Calculated properties

1. TiSn2O4 [P42/mbc]: r2SCAN+rVV10 (remark: with spin-orbit coupling) energy relative to competing phases 32 meV per atom
2. Ag2ZnO2 [I4/mmm]: HSEsol calculated band gap 2.03 eV
3. NbOCl [R3m]: r2SCAN+rVV10 ρ_calc 5.32 g/cm^3, energy relative to competing phases 227 meV per atom, energy of cohesion 5.63 eV atom⁻¹
4. TmBiO3 [R3c]: DFT-HSE06 formation enthalpy -2.42 eV atom⁻¹
5. SrPb2Ge2O7 [R-3c], (01-12) surface: DFT-r2SCAN E_surf 0.61 J/m²
6. BaBi2O [P-3m1]: DFT-r2SCAN magnetic moment 0.00 μB per atom
7. Sr2HfGeO6 [I4/m]: DFT-r2SCAN volume per atom 12.3 Å3/atom
8. YTaRu4SnGe [P4/mmm]: DFT-r2SCAN formation enthalpy -0.44 eV atom⁻¹
9. KWO3 [Pm-3m], spin-orbit: if heavy: the Boltzmann equation for a metal (r2SCAN, scaled by Ziman's formula, with PBEsol's spin-orbit correction) Ziman resistivity ρe-ph at T = 77 K (r²SCAN plus SOC correction, if any) 0.40 μΩ·cm
10. AlBN2 [I-42d], temperature: 300, grain: 20, mass of: B, mass: 27.0: Boltzmann equation in r2SCAN, with B's mass set to 27 relative coherence contribution to the lattice thermal conductivity at 300 K (BTE, r2SCAN, one element's mass changed) 0.53 %, 4-phonon to total scattering rate ratio τ_4ph⁻¹/τ_tot⁻¹ for heat-carrying modes with one element's mass rescaled (phonon BTE, r2SCAN, 300 K) 1.1 %, phonon mean free path at 50% cumulative lattice thermal conductivity at 300 K (BTE, r2SCAN, one element's mass changed) 107.0 nm, lattice thermal conductivity along the a axis at 300 K from the Boltzmann transport equation in r2SCAN with the atomic mass of one element changed 90.93 W/mK, r2SCAN lattice thermal conductivity κ_lat in the b direction at 300 K from the Boltzmann transport equation with one element's mass altered 90.93 W/mK, phonon thermal conductivity in the c direction at 300 K from the BTE with r2SCAN force constants and one element assigned a different mass 73.69 W/mK
11. BeGeB2N4 [I-42m]: DFT-r2SCAN optical dielectric constant calculated with r2SCAN 4.79
12. WO3 [P21/c], temperature: 900, bands: hse06, carriers: electrons, doping: 19: AMSET without the carriers' screening of phonons (r2SCAN's bands fitted to HSE06's, with spin-orbit coupling) μe (AMSET, 900 K) 5 cm2/V·s, μe (AMSET, 900 K, second-best axis) 6 cm2/V·s, Fröhlich scattering fraction for electrons in the impurity-free crystal at 900 K 83 %, intrinsic electron–polar-phonon scattering rate at 900 K 403.3 per ps, μn from AMSET at 900 K and 10¹⁹ electrons/cm³ 5 cm2/V·s, electrical conductivity σ calculated with AMSET for 10¹⁹ cm⁻³ electron doping at 900 K 8 S/cm